Nb2O5 [Imm2], ISPIN = 1 by r2SCAN → ρ 4.25 g/cm^3, cohesive energy per atom 6.67 eV per atom [experimental value: Nb2O5 (phase not stated): density = 4.47 g/cm³, cohesive energy = 6.85 eV per atom (atomization enthalpy at 298 K, from measured heats, thermochemical cycle)]
KSnP [P63mc] by HSE06 → computed smallest direct gap 1.53 eV